Within transition-state theory on optB88-vdW//r2SCAN+rVV10, the reaction [C8H17O3P]H* + HfCl4 → [C8H17O3P]HfCl3* + HCl at a full inhibitor layer of octylphosphonic acid (bound by OctPO3H2 → PC8H18O3* + ½ H2; 5.4 per nm²), less one molecule per cell, on bare Cu(111) (1.48 nm² cell, gas at 10 Pa) (remark: not checked against measurements; from a constrained structure, not a true saddle; the reference layer relaxed to a lower form; the separated products may be too high; the top may be a constrained point on the way into the layer; with estimated vibrations) is found to have a lg(r_net / s⁻¹) per site, competing pathways excluded, T = 150 °C of -11.2, a lg(r_net / s⁻¹) per site, competing pathways excluded, T = 250 °C of -8.7 and a lg(r_net / s⁻¹) per site, competing pathways excluded, T = 350 °C of -7.1.
Within transition-state theory on rev-vdW-DF2//r2SCAN+rVV10, the reaction MoO2Cl2 → MoO2Cl2* (between the inhibitors) at a full inhibitor layer of 1-octanethiol (bound by OctSH → C8H17S* + ½ H2; 5.9 per nm²), less one molecule per cell, on clean Mo(110) surface (lateral cell area 1.54 nm², under 10 Pa of gas) (remark: not checked against measurements; from a constrained structure, not a true saddle; the reference layer relaxed to a lower form; the top may be a constrained point on the way into the layer; with estimated vibrations) is found to have a lg(r_net / s⁻¹) per site, competing pathways excluded, T = 250 °C of -0.9, a lg(r_net / s⁻¹) per site, competing pathways excluded, T = 400 °C of -0.8 and a lg(r_net / s⁻¹) per site, competing pathways excluded, T = 550 °C of -0.7.
The reaction acetone → acetone* (bound by its C and its O, with one of the surface's OH pulled off it and onto the C in the product's settled form) on amorphous Al2O3 with 7.2 OH per nm² (1.11 nm² cell, gas at 10 Pa) was studied in transition-state theory on ωB97M-V//r2SCAN+rVV10 (remark: r2SCAN+rVV10 missed its lab check on sticking probabilities; a lower path may exist; includes a surface proton's move; one patch of a glass that a learned potential made; the product can fall back, so it assumes a further step that takes 1 s; the slab has a lower form), where its lg(r_net / s⁻¹) per site, competing pathways excluded, T = 150 °C equals -7.1, its lg(r_net / s⁻¹) per site, competing pathways excluded, T = 250 °C equals -8.7, its lg(r_net / s⁻¹) per site, competing pathways excluded, T = 350 °C equals -9.7 and its lg(r_net / s⁻¹) per site, competing pathways excluded, T = 450 °C equals -10.5.
Within transition-state theory on optB88-vdW//r2SCAN+rVV10, the reaction Mo(PhEt)2 → C16H19Mo* + H* (by C-H scission; Mo(PhEt)2 = bis(ethylbenzene)molybdenum) at a full inhibitor layer of aniline (bound by aniline → C6H6N* + ½ H2; 2.7 per nm²) on clean W(110) surface (lateral cell area 1.48 nm², under 10 Pa of gas) (remark: not checked against measurements; a structure isn't fully relaxed; assumes that the H is carried off; with estimated vibrations) is found to have a lg(r_net / s⁻¹) per site, competing pathways excluded, T = 150 °C of -2.4, a lg(r_net / s⁻¹) per site, competing pathways excluded, T = 250 °C of -2.5 and a lg(r_net / s⁻¹) per site, competing pathways excluded, T = 350 °C of -2.6.